Within r2SCAN+rVV10, the short-circuited RhAl(001)/wz-Ga₀.₆₇Sc₀.₃₃N(0001)/RhAl(001) heterostructure with each electrode terminated by its Rh plane (8 cation planes thick, ordered alloy with zigzag chains of the rarer cation, CsCl-type RhAl strained to fit the film, abrupt single-domain model, at the interface that the polarization points toward) (remark: not checked against measurements) is found to have a distance from the film's outermost cations to the electrode's first plane of 2.06 Å, a buckling of the electrode's first plane of 0.16 Å, a Bader charge of the nearer half of the electrode of -2.48 e/nm², a mean Bader charge of the film's outermost N of -1.62 e and a greatest height of the film's N beyond its outermost cations of -0.36 Å.
N on Si's site next to interstitial Ni in diamond cubic Si in Fd-3m (net spin 0 μB at charge +1 and 1 μB at charge 0, in a metastable form at charge 0) was studied in DFT-HSE06, where its transition level above valence band (+1/0) equals 0.39 eV and its transition level below conduction band (+1/0) equals 0.75 eV.
The etch step Br2(g) → Br (on a further Ge) + Br (on a further Ge), with the surface's Ge-Ge and Ge-Ge parted, and Ge-F formed, and Ge-F parted (the first reaction of Br2 near the Ge-Ge back bond of (*Ge)GeF3; once the site has reacted with 2 F2) on F-terminated Ge(111) with one F per top-layer Ge atom (surface unit cell of 1.25 nm²) was studied in r2SCAN+rVV10 (remark: an adsorbed atom starts beneath the surface), where its zero-point correction to the activation barrier (from the adsorbed state) equals -0.02 eV, its zero-point correction to the transition-state energy (relative to the separated reactants) equals 0.00 eV, its zero-point correction to the adsorption energy before reaction equals 0.02 eV and its zero-point correction to the reaction energy (from the separated reactants to the product) equals 0.01 eV.
6.25 cat.% La-doped tetragonal (P42/nmc) HfO₂ with charge-compensating vacancies on 1.56% of the oxygen sites and the dopants filling consecutive cation planes perpendicular to the c axis of the polar phase (no applied stress or strain, modeled with a Hf₃₀La₂O₆₃ cell) was studied in r2SCAN+rVV10 (remark: not checked against measurements; the tetragonal cell is distorted, and is tetragonal only on average), where its mean optical permittivity equals 4.74.
An ordered monolayer of the phosphonic acid C4H11O3P (R-PO(OH)2 → RPO3H* + ½ H2, R = butyl) on Pd(111) (clean surface) was studied in BEEF-vdW on rev-vdW-DF2 geometries (remark: not checked against measurements; r2SCAN+rVV10's magnetism here may be an artefact; a small difference, which magnifies errors), where its reaction energy per added molecule (on going from 3.81 to 4.36 per nm², negative if favourable) equals -0.3 eV and its reaction energy per added molecule (on going from 4.36 to 5.09 per nm², negative if favourable) equals 1.2 eV.
Within PBEsol on HSE06 geometries, the (Be_{Ga} + Be_{Ga}) complex in wurtzite gallium nitride in P6₃mc (charge -1, spin 1/2, about Cs symmetry, nucleus: Be with 4 N at 1.77 to 1.83 Å, part of the defect, 1.77 Å from the atom with the most spin) is found to have an isotropic ⁹Be hyperfine coupling a of 3.23 MHz, an axial ⁹Be hyperfine coupling b (A∥ = a + 2b) of -0.86 MHz, a quadrupole coupling eQVzz/h of ⁹Be of 0.26 MHz and a net spin on the atom (in its Voronoi cell) of -0.003 electrons.
Within r2SCAN with HSE06 band edges, K on Ba's site in rhombohedral BaTiO3 in R3m (remark: a further charge may be stable; this method missed its lab check) is found to have a highest stable charge of 1 e and a lowest stable charge of -1 e.
Within DFT-r2SCAN, an In atom (bonded to 6 O; 3.83 Å from the defect) (the lower in shift of 2 such) at an O vacancy holding one H (charge +1; as H on metal; the missing O was bonded to 2 In and 1 Zn; nearest metals Zn at 1.9 Å, In at 2.2 Å, In at 2.6 Å, Zn at 2.7 Å and In at 3.3 Å) in amorphous In-Zn oxide (In:Zn = 5:1) (remark: not checked against measurements; a learned potential made the glass; includes a lasting rearrangement of the glass; without the cell's charged background, about 0.2 eV higher per unit of positive charge; with the core hole its sign may differ) is found to have an initial-state In 1s binding-energy shift (relative to its element's mean in the defect-free film) of -0.38 eV and an initial-state In 1s binding-energy shift (relative to the same atom without the defect) of 0.04 eV.
The (N_{O} + F_{O}) complex in zircon (ZrSiO₄) (charge -1, spin 1/2, about Cs symmetry, nucleus: O with 1 Si at 1.61 Å and 2 Zr at 2.15 to 2.18 Å, 2.15 Å from the atom with the most spin) was studied in DFT-HSE06 (remark: this charge is never the stable one), where its principal ¹⁷O hyperfine value (smallest in size) equals 2.23 MHz, its principal ¹⁷O hyperfine value (middle in size) equals 8.84 MHz, its principal ¹⁷O hyperfine value (largest in size) equals 9.24 MHz and its core-polarization part of the isotropic ¹⁷O hyperfine coupling equals 0.87 MHz.
the reaction (CH3)2NNH2* → CH3N(CH2)NH2* + H* on Ir(111) precovered with 2.5 Me-amd per nm² (1.61 nm² cell, Me-amd: N,N'-dimethylacetamidinate) was studied in harmonic transition-state theory on rev-vdW-DF2 (remark: this method missed its lab check on clean surfaces' barriers; any barrier to entering the layer is left out; may be too fast, as any rise to the separated fragments isn't counted), where its log10 of the reaction probability per collision from the gas (300 °C, if the layer doesn't block it) equals -2.9.
Within r2SCAN-D4//ωB97X-D3(BJ), the gas-phase abstraction pathway from Ta(CH₃)₃Cl₂ + CH₃ to Ta(CH₃)₃Cl + CH₃Cl (remark: the same calculation in ωB97M-V missed its lab check on transition metals' reaction enthalpies; strong spin-orbit coupling is left out) is found to have a reaction enthalpy at 298 K of 95.2 kJ/mol.
Within r2SCAN+rVV10//rev-vdW-DF2, the reaction Si2H6* → SiH3SiH2* + H* on Si-terminated MnP-type RhSi(011) (axes b < a < c) precovered with 12.6 Si per nm² (1.58 nm² cell) (remark: the same calculation in rev-vdW-DF2 missed its lab check on clean surfaces' barriers; the search may have missed a lower arrangement of the layer; the clean surface was searched harder than the layer; it binds differently on the clean surface) is found to have an energy of the transition state less that on the clean surface, both relative to the gas of 0.89 eV.
Within HISS, a near-interface V_O–Cl defect in the o-Hf₀.₅Zr₀.₅O₂(100)/a-Al₂O₃ stack (0.0 Å from interface 1 on the amorphous Al₂O₃ side) (remark: one site in one model; a lower structure may be missing; not checked against measurements) is found to have a passivation reaction energy (negative if exothermic) exchanging atoms with Cl2 molecules (Fermi level at mid-gap of orthorhombic Hf0.5Zr0.5O2) of -0.10 eV and a passivation reaction energy (negative if exothermic) from HCl, releasing 1/2 H2 (Fermi level at mid-gap of orthorhombic Hf0.5Zr0.5O2) of 0.92 eV.
Within r2SCAN on HSE06 geometries, Ga_{Zr} in monoclinic zirconia in P2₁/c (charge +1, spin 1, about C1 symmetry, nucleus: O with 1 Ga at 2.13 Å and 2 Zr at 2.28 to 2.36 Å, with the most spin) (remark: a lower, rearranged state exists; in a test radical the isotropic part was over 25% off the all-electron value) is found to have an isotropic ¹⁷O hyperfine coupling a of -47.5 MHz and an axial ¹⁷O hyperfine coupling b (A∥ = a + 2b) of -58.8 MHz.
Within ωB97M-V//r2SCAN+rVV10, the reaction O-H* + SiH3(NiPr2) → O-SiH3* + HNiPr2 (first ligand exchange) on (0001) face of 4H-SiC with one OH bound to each top Si atom (surface cell area 0.98 nm²) (remark: not checked against measurements; on the hexagonally stacked one of this polytype's two terraces) is found to have an adsorption energy before reaction (negative if bound) of -0.59 eV and a reaction energy (from the separated reactants to the separated products) of -0.62 eV.
Within DFT-r2SCAN, IrAl3 in P63/mmc (Na3As-type structure, in tension along [2-1-10], other stresses relaxed) (remark: past the first instability in r2SCAN) is found to have a distance between the Ir-Al neighbours that the load stretches most (at 5% tensile strain) of 2.895 Å, a distance between the Ir-Al neighbours that the load stretches most (at 7.5% tensile strain) of 2.943 Å, a distance between the Ir-Al neighbours that the load stretches most (at 10% tensile strain) of 2.991 Å, a distance between the Ir-Al neighbours that the load stretches most (at 12.5% tensile strain) of 3.039 Å, a distance between the Ir-Al neighbours that the load stretches most (at 15% tensile strain) of 3.087 Å and a distance between the Ir-Al neighbours that the load stretches most (at 17.5% tensile strain) of 3.133 Å.
The (Zn_{Ga} + Mg_{Ga}) complex in cubic gallium phosphide (charge -1, spin 1/2, about Cs symmetry, nucleus: P with 3 Ga at 2.33 to 2.35 Å and 1 Mg at 2.48 Å, 4.05 Å from the atom with the most spin) was studied in DD-PBE0 on HSE06 geometries (remark: probably depends on the cell's size), where its net spin on the atom (in its Voronoi cell) equals 0.049 electrons.
Within DFT-HSE06, the (Vac_{O} + Lu_{Hf}) complex in monoclinic hafnium oxide (3-coordinate O site, mean O–Hf bond length 2.08 Å, spin-only moments 1 μB (charge 0) and 0 μB (charge -1)) is found to have a mass-weighted displacement ΔQ between the charge states (0/-1) of 3.02 amu^½ Å and a largest displacement of an atom between the charge states (0/-1) of 0.13 Å.
The reaction ZnEt2 → ZnEt* + Et* (dissociative adsorption) on W(110) with a half-monolayer (2×1) array of O adatoms in 3-fold hollow positions (surface cell area 1.13 nm²) was studied in RPBE//r2SCAN+rVV10 (remark: not checked against measurements), where its adsorption energy before reaction (negative if bound) equals 0.50 eV and its reaction energy (from the separated reactants to the product) equals -0.38 eV.
Within r2SCAN ΔSCF on r2SCAN+rVV10 geometries, a surface Co atom (bonded to 9 Co, and to S of the adsorbate; 0.1 Å above the adsorbate-free surface's top heavy atom; one of 2 alike) beside intact adsorbed PhSH on adsorbate-free Co (0001) facet (areal coverage of 1.19 per square nanometer) (remark: its lab check passed, but had no case like this; its calibration, in a metal, may not carry over; at best metastable, as a reacted form is lower; about the mean of a spin-split line) is found to have a core-level Co 2p3/2 binding energy (from the Fermi level, calibrated to one measured line) of 778.34 eV.
Within DFT-r2SCAN, a free-standing wire, 0.47 nm across and running along [21̄1̄0], of Cu₂Al₃ in P3̄m1 (5 atoms per unit cell, composition Al₃Cu₂) is found to have a share of the bulk's bonds lost in the ideal cut (bonds of up to 3 Å) of 50 % and a share of undercoordinated atoms in the ideal cut of 100 %.
The (Cᵢ + As_{C}) complex in diamond (carbon) (charge -1, Cs symmetry, local vibrational mode: the 2nd highest of 5 found about its light atoms) was studied in DFT-r2SCAN (remark: the defect has a further local mode, which wasn't calculated), where its share of the mode's kinetic energy (on the defect's C) equals 0.60, its share of the mode's kinetic energy (on a C 1.38 Å from the defect's C, the higher in share of 2 such) equals 0.21, its share of the mode's kinetic energy (on a C 1.38 Å from the defect's C, the lower in share of 2 such) equals 0.14, its share of the mode's kinetic energy (on a C 1.33 Å from the defect's C) equals 0.04 and its angle of the motion from a ⟨111⟩ direction (for the defect's C) equals 8 degrees.
Within DFT (LDA), polar orthorhombic (Pca21) ZrO2 with Ce on 6.25% of the cation sites (clamped to the polar phase's (111) plane at +1% biaxial strain, in its own lowest orientation, one quasi-random Zr30Ce2O64 cell) (remark: not checked against measurements) is found to have an energy relative to the polar Pca21 film of 0.0 meV per formula unit.
Within DFT-PBEsol, a single W adatom on Al(111) with Pb in a quarter of its top layer (remark: not checked against measurements; the adatom is metastable, as it's lower once it enters or rearranges the surface; it may sink or react before it hops; the added element's arrangement is assumed) is found to have a barrier for exchange with a surface atom of 0.623 eV.